First-principles data

According to r2SCAN meta-GGA, Hf3 Ni3 Sb4 (I-43d, #220) (remark: without LO-TO splitting) has a top zone-centre optical mode of 283 1/cm.